Within r2SCAN on HSE06 geometries, As on N's site next to Mn on Ga's site in wurtzite GaN (P63mc) (charge +2, spin 1, about C3v symmetry, nucleus: Ga with 4 N at 1.94 to 1.98 Å, 4.75 Å from the atom with the most spin) is found to have a quadrupole coupling eQVzz/h of ⁶⁹Ga of 13.2 MHz and a net spin on the atom (in its Voronoi cell) of 0.001 electrons. Substitutional fluorine on the oxygen site adjacent to substitutional titanium on the gallium site in beta-Ga2O3 (C2/m) (charge +1, spin 1/2, on the O site with 3 Ga at a mean 1.91 Å and the Ga site with 6 O at a mean 2.00 Å, about C1 symmetry, nucleus: Ga with 4 O at 1.83 to 1.88 Å, 3.45 Å from the atom with the most spin) was studied in DD-PBE0 on HSE06 geometries, where its quadrupole coupling eQVzz/h of ⁶⁹Ga equals 18.8 MHz and its net spin on the atom (in its Voronoi cell) equals 0.002 electrons.